AlEt3 adsorbed on bare W(110), coverage 0.88 per nm², reacted: split into AlC2H5 (on W) and 2 × C2H5 (on W), 2 Al-C bonds opened by vdW-DF2 (remark: the same calculation in r2SCAN+rVV10 missed its lab check; counts from the monomer, though the vapour can be largely dimers; other products may be lower) -> reactive adsorption energy relative to the gas-phase molecule (negative = exothermic) -1.53 eV
vapor-phase ligand metathesis of GaF3 with SiH2Cl2 giving GaClF2 and SiH2ClF by ωB97M-V//ωB97X-D3(BJ) -> quantum tunnelling correction factor at 100 °C from the Eckart model for the highest transition state 1, quantum tunnelling correction factor at 200 °C from the Eckart model for the highest transition state 1, quantum tunnelling correction factor at 300 °C from the Eckart model for the highest transition state 1, quantum tunnelling correction factor at 400 °C from the Eckart model for the highest transition state 1
alpha-quartz silica, substitutional iridium on the silicon site, M_tot = 1 μ_B at q = -2, M_tot = 2 μ_B at q = -3, metastable state at q = -2 by DD-r²SCAN (remark: a lower electronic state was found; the spin is unsure; an unsure charge correction; such barriers missed their lab check, and real ones can be far lower) -> Eb,n (classical, CC diagram, q = -2 before capture) 0.09 eV, electron capture barrier from Marcus theory (initial charge state -2) 0.14 eV
H_i in a-In-Zn-O (In:Zn = 5:1), charge state +1, OH group bound to Zn (2.01 Å) and In (2.17 Å) through O, H···O distance to the next O 2.18 Å by DFT-r2SCAN (remark: a learned potential made the glass; this method's wavenumbers just missed their lab check) -> harmonic wavenumber of the O–H stretching mode 3709 cm-1, O-H bond length 0.968 angstrom, net charge on H by Bader partitioning 0.58 e
gaseous Ti(vinyl)(OMe)3, name: trimethoxo(vinyl)titanium by binary-encounter-Bethe (BEB) theory on Hartree-Fock orbitals with an ωB97M-V threshold (remark: not checked against measurements; Hartree-Fock's electronic state may differ from DFT's) -> total electron-impact ionization cross section Q_ion(10 eV) 0.130 Å², total electron-impact ionization cross section Q_ion(12 eV) 0.597 Å², total electron-impact ionization cross section Q_ion(15 eV) 2.33 Å², total electron-impact ionization cross section Q_ion(20 eV) 6.22 Å², total electron-impact ionization cross section Q_ion(30 eV) 12.8 Å², total electron-impact ionization cross section Q_ion(50 eV) 18.7 Å²
GaN (10-10) surface, otherwise clean, reaction CH3* → CH2* + H* (decomposition of an adsorbed fragment; the group's H moves to a surface N atom that is three or more bonds from its site, and its C atom bonds to a surface Ga atom that is two bonds from its site) at two bonded surface atoms (Ga-CH3 and N-H), cell cross-section 1.32 nm² parallel to the surface by HSE06-D3(BJ)//r²SCAN+rVV10 (remark: r2SCAN+rVV10 missed its lab check on barriers) -> activation barrier 2.38 eV, energy barrier of the reverse step 2.20 eV
a free-standing (110) film of 5 cation layers cut from α-PbO2-type (Pbcn) SnO2, indexed on a 4.7 × 5.7 × 5.2 Å cell, bare by r²SCAN on r²SCAN+rVV10 geometries (remark: not checked against measurements) -> surface energy σ (mean of both faces) 1.51 J/m², total energy referenced to the bulk rutile structure (space group P42/mnm) 415.6 meV per cation, excess energy of the underlying bulk polymorph over bulk rutile (P42/mnm) 50.4 meV per cation, vacuum-level difference ΔE_vac between the two sides (absolute value) 0.00 eV
the gas-phase abstraction MoOCl3 + H → MoOCl2 + HCl by ωB97X-D3(BJ) -> Δ‡S at 298 K and 1 bar (triplet path, vs. separated reactants) -90.5 J/(mol K), ΔZPVE from separated reactants to the transition state on the triplet PES 1.8 kJ mol⁻¹